Within optB86b-vdW on r2SCAN geometries, yttrium diffusion by exchange with a vacancy in Ni2Al3 (P-3m1) (on Ni's site, paired with a vacancy of Ni) (remark: not checked against measurements; the host rearranges differently round the pair and the lone vacancy; in the lowest pair an atom of Al has filled the Ni vacancy and left its own site empty) is found to have a solute-vacancy binding energy (positive if they attract) of 1.44 eV.
Within PBEsol on r2SCAN geometries, potassium diffusion by exchange with a vacancy in Ni3Si (Pm-3m) (on Ni's site, paired with a vacancy of Ni) (remark: not checked against measurements; the host rearranges differently round the pair and the lone vacancy; in the lowest pair an atom of Si has filled the Ni vacancy and left its own site empty) is found to have a solute-vacancy binding energy (positive if they attract) of 1.75 eV.
Within PBEsol on r2SCAN geometries, Na migration by the vacancy mechanism in IrAl (Pm-3m) (on Ir's site, paired with a vacancy of Ir) (remark: not checked against measurements) is found to have a solute-vacancy binding energy (positive if they attract) of -0.01 eV.
Calcium diffusion by exchange with a vacancy in V2N (P-31m) (on V's site, paired with a vacancy of V) was studied in r2SCAN meta-GGA (remark: not checked against measurements), where its solute-vacancy binding energy (positive if they attract) equals 1.37 eV.
Zinc diffusion by exchange with a vacancy in Mo3Al (Pm-3n) (on Mo's site, paired with a vacancy of Mo) was studied in optB86b-vdW on r2SCAN geometries (remark: not checked against measurements), where its solute-vacancy binding energy (positive if they attract) equals 0.88 eV.
Within r2SCAN meta-GGA, germanium diffusion by exchange with a vacancy in MoC (P-6m2) (on C's site, paired with a vacancy of C) (remark: not checked against measurements) is found to have a solute-vacancy binding energy (positive if they attract) of 0.22 eV.
Within RPBE on r2SCAN geometries, rhodium diffusion by exchange with a vacancy in HfN (Fm-3m) (on N's site, paired with a vacancy of N) (remark: not checked against measurements) is found to have a solute-vacancy binding energy (positive if they attract) of 0.02 eV.
Within PBEsol on r2SCAN geometries, iron diffusion by exchange with a vacancy in RhSi (Pnma) (on Rh's site, paired with a vacancy of Rh, axes b < a < c) (remark: not checked against measurements) is found to have a solute-vacancy binding energy (positive if they attract) of 0.09 eV.